First-principles data

| Compound | Symmetry | Theory | Result |
|---|---|---|---|
| MnSb (manganese antimonide) | Pmma, No. 51 | r²SCAN | mean Bader charge on manganese atoms 0.46 e; mean Bader charge on antimony atoms -0.46 e |
| Rh2CrGe | I4/mmm | r²SCAN | mean Bader charge on rhodium atoms -0.59 e; mean Bader charge on chromium atoms 0.98 e; mean Bader charge on germanium atoms 0.20 e |